Computed values

Within r2SCAN+D3(BJ), Ga4Se3S (P6_3mc) is found to have a heat of formation of -0.71 eV per atom.
Ni3Bi (Fmmm) was studied in DFT-PBEsol, where its volume equals 13.4 Å³/atom.
Within sX-LDA, ZrAgGa2 (P4/mmm) (biaxially strained by -1.5% in the (001) plane) is found to have a calculated VBM–CBM gap of 0.00 eV.
Within vdW-DF-cx, Ti3RuPt2Fe3Al3 (Imm2) is found to have an electronic density of states near the Fermi level (within about 0.4 eV) of 0.486 states/eV per atom, a DOS spin polarization near E_F of 15.59 % and a maximum atom-resolved spin moment of 0.431 μ_B.
Within MACE-MPA-0 (machine-learned potential), Rb2TlTaSe4 (I-42m) (remark: without LO-TO splitting) is found to have a top zone-centre optical mode of 260 1/cm.
Within DFT-PBEsol, Ca6HfSe2S6 (Fm-3m) is found to have a volume of 24.2 Å³/atom.
Within DFT-PBEsol, CaZnGa2 (R-3m) is found to have a lowest zone-center optical phonon frequency (negative if imaginary) of 66.87 1/cm, a phonon contribution to the basal-plane electrical resistivity at room temperature of 16.22 μΩ cm, a ρ_ph(300 K) along c of 28.25 μΩ cm, an electron-phonon coupling constant λ of 0.509 and a conduction-electron mean free path at room temperature of 7.966 nm.
Within r2SCAN+D3(BJ)+SOC, Zr3TaC (Pm-3m) is found to have an electronic density of states near the Fermi level (within about 0.2 eV) of 0.901 states/eV per atom.